## ZrMg2O4 (space group Imma, no. 74)
DFT (PBEsol) results
maximum first-shell bond length around oxygen: 2.135 Å

## monoclinic WO3 (space group P2_1/c, no. 14), +1% uniaxial strain along [100]
DFT (PBE) results
maximum first-shell bond length around oxygen: 1.922 Å
average lateral strain: -0.314 %

## SnSiO4 (space group P2_1/c, no. 14), -1.2% biaxial strain in the (001) plane
r2SCAN meta-GGA results
maximum first-shell bond length around oxygen: 2.077 Å
(001) out-of-plane strain: 0.789 %

## LiCuAg6O4 (space group C2), +1% biaxial strain in the (010) plane
DFT (PBE) results
maximum first-shell bond length around oxygen: 2.170 Å
(010) out-of-plane strain: -1.454 %

## ZrHf2SiO8 (space group I-4m2, no. 119), +1.5% biaxial strain in the (001) plane, other dimensions held
DFT (PBEsol) results
remark: doubtful
maximum first-shell bond length around oxygen: 2.084 Å

## GeSiO4 (space group Cc, no. 9), +1% biaxial strain in the (100) plane
r2SCAN meta-GGA results
maximum first-shell bond length around oxygen: 1.742 Å

## ZnGeO3 (space group C2/c, no. 15), +1.2% uniaxial strain along [001]
DFT (PBE) results
maximum first-shell bond length around oxygen: 2.123 Å
average lateral strain: -0.082 %

## MoW3O12 (space group Pmm2, no. 25), -1.5% uniaxial strain along [010]
DFT (PBEsol) results
maximum first-shell bond length around oxygen: 1.891 Å
average lateral strain: 0.549 %

## InNbO2Te2 (space group P21), -1% uniaxial strain along [001]
DFT (PBEsol) results
maximum first-shell bond length around oxygen: 1.970 Å
average lateral strain: 0.208 %

## Nb2O5 (space group P2_1/m, no. 11), +1.2% uniaxial strain along [100]
PBE+D3(BJ) results
maximum first-shell bond length around oxygen: 2.197 Å
average lateral strain: -0.376 %

## Sn3SiO8 (space group P2), +1% uniaxial strain along [100]
DFT (PBEsol) results
maximum first-shell bond length around oxygen: 2.090 Å
average lateral strain: -0.343 %

## Na2H2OS (space group Pm), -0.8% uniaxial strain along [001]
DFT-LDA results
maximum first-shell bond length around oxygen: 0.978 Å
average lateral strain: 0.304 %

## Ti3ZrO8 (space group C222, no. 21), +2% uniaxial strain along [001]
DFT (PBE) results
maximum first-shell bond length around oxygen: 2.122 Å
average lateral strain: -0.830 %

## V3CrO8 (space group C2/m), +1.5% biaxial strain in the (100) plane
DFT (PBE) results
maximum first-shell bond length around oxygen: 1.967 Å
(100) out-of-plane strain: -1.809 %

## α-V2Zn3O8, +0.8% biaxial strain in the (100) plane
r2SCAN meta-GGA results
maximum first-shell bond length around oxygen: 2.196 Å
(100) out-of-plane strain: -0.779 %

## Zn5Mg2O7 (space group Cm, no. 8), -2.4% biaxial strain in the (001) plane
DFT (PBEsol) results
maximum first-shell bond length around oxygen: 1.972 Å
(001) out-of-plane strain: 2.341 %

## NbHf3O8 (space group Amm2, no. 38), +2.25% biaxial strain in the (001) plane
DFT (PBE) results
maximum first-shell bond length around oxygen: 2.111 Å
(001) out-of-plane strain: -0.963 %

## W2ZnCdO8 (space group P2, no. 3), -3% biaxial strain in the (001) plane
DFT (PBEsol) results
maximum first-shell bond length around oxygen: 2.402 Å
(001) out-of-plane strain: 2.726 %

## CeRbOSe (space group Pmm2, no. 25), +3.6% biaxial strain in the (001) plane
DFT (PBEsol) results
maximum first-shell bond length around oxygen: 2.196 Å
(001) out-of-plane strain: -5.016 %

## Sn2GeSiO8 (space group C2), +1.5% uniaxial strain along [100]
DFT (PBEsol) results
maximum first-shell bond length around oxygen: 1.965 Å

## Zn2CdMgO4 (space group Pmm2, no. 25)
DFT-LDA results
maximum first-shell bond length around oxygen: 2.171 Å

## Ge2N2O (space group Cmc21)
DFT (PBE) results
maximum first-shell bond length around oxygen: 1.794 Å

## Sn2ZrHfPb4O12 (space group Amm2, no. 38), +0.5% biaxial strain in the (100) plane
DFT (PBEsol) results
maximum first-shell bond length around oxygen: 2.226 Å
(100) out-of-plane strain: -0.310 %

## PdCrO2 (space group C2/m), +1% biaxial strain in the (001) plane
DFT (PBEsol) results
maximum first-shell bond length around oxygen: 1.996 Å
(001) out-of-plane strain: -0.577 %

## WTiO5 (space group Amm2, no. 38), +3% biaxial strain in the (010) plane
DFT-LDA results
maximum first-shell bond length around oxygen: 2.042 Å
(010) out-of-plane strain: -1.618 %

## Sn5CdO6 (space group Pmm2, no. 25)
PBE+D3(BJ) results
maximum first-shell bond length around oxygen: 2.774 Å

## SnSi2O6 (space group C2, no. 5), -0.8% biaxial strain in the (001) plane
DFT (PBE) results
maximum first-shell bond length around oxygen: 1.652 Å
(001) out-of-plane strain: 0.343 %

## Ta2O4S (space group C2/m, no. 12), at 6 GPa
DFT (PBEsol) results
maximum first-shell bond length around oxygen: 1.911 Å
ΔV/V: -5.281 %

## SiO2 (space group Cmce, no. 64)
DFT (PBEsol) results
maximum first-shell bond length around oxygen: 1.621 Å

## SnGeSi2O8 (space group C2, no. 5), +3% biaxial strain in the (001) plane
DFT (PBE) results
maximum first-shell bond length around oxygen: 1.758 Å
(001) out-of-plane strain: -0.965 %

## VTiO4 (space group Cmmm, no. 65)
DFT (PBE) results
maximum first-shell bond length around oxygen: 2.022 Å

## SnCuO2 (space group Imma, no. 74), -1% biaxial strain in the (100) plane
DFT (PBEsol) results
maximum first-shell bond length around oxygen: 1.927 Å
(100) out-of-plane strain: 0.363 %